RaRhCuH6 (P1, no. 1)
functional: DFT (r2SCAN)
volume: 13 Å³ per atom

Hf2SnO5 (Pnma, no. 62)
functional: r²SCAN+rVV10
density: 7.82 g/cm³
energy above competing phases: 245 meV/atom
cohesive energy: 6.91 eV/atom

TiNb3Se6 (P6_322, no. 182)
functional: r²SCAN+rVV10
calculated band gap: 0.0 eV

Ca3SiSe5 (R-3m, no. 166)
functional: DFT (r2SCAN)
volume: 27 Å³ per atom

(3 1 1) MoMn2Co3B3 surface (Pmma, no. 51)
functional: DFT (r2SCAN)
surface energy: 2.7 J/m²

Ga2AlSbTe6 (Cm, no. 8)
functional: r²SCAN+rVV10
formation energy: -0.3 eV per atom

CmPS3 (R-3c, no. 167)
functional: r²SCAN+rVV10
volume: 20 Å³ per atom

Cu3Zn2Ga3S8 (P-4, no. 81)
functional: hybrid DFT (HSE06)
calculated least direct gap: 2.28 eV
calculated band gap with spin-orbit coupling: 2.27 eV

MnFeN2 (P-4m2)
functional: DFT (r2SCAN)
volume: 11 Å³ per atom

K2Na3B3 (P4/mmm)
functional: DFT (r2SCAN)
density: 1.21 g/cm³
energy above competing phases: 70 meV/atom
cohesive energy: 2.92 eV/atom
states at Fermi level: 0.31 per eV per atom

Ti6MnGe (F4_132, no. 210)
functional: DFT (r2SCAN)
density: 5.35 g/cm³
energy above competing phases: 34 meV/atom
cohesive energy: 4.65 eV/atom
states at Fermi level: 0.88 per eV per atom

NiSnO3 (R-3, no. 148), start: HSE06
functional: G₀W₀@HSE06
band gap by G0W0 from HSE06: 4.08 eV
least direct gap within one spin by G0W0 from HSE06: 4.15 eV
splitting of the conduction edge between the spins by G0W0 from HSE06: 0.00 eV
splitting of the valence edge between the spins by G0W0 from HSE06: 0.00 eV

PdHf2O6 (P-31c, no. 163)
functional: DFT (r2SCAN)
density: 8.77 g/cm³
energy above competing phases: 102 meV/atom
cohesive energy: 6.35 eV/atom

NpPd2Sb (Cm, no. 8)
functional: r²SCAN+rVV10
volume: 21 Å³ per atom

Ca5Si2 (Pbam)
functional: DFT (r2SCAN)
formation energy: -0.3 eV per atom

Sn2MoO7 (P2_1/c, no. 14)
functional: r²SCAN+rVV10
density: 6.15 g/cm³
energy above competing phases: 28 meV/atom
cohesive energy: 5.27 eV/atom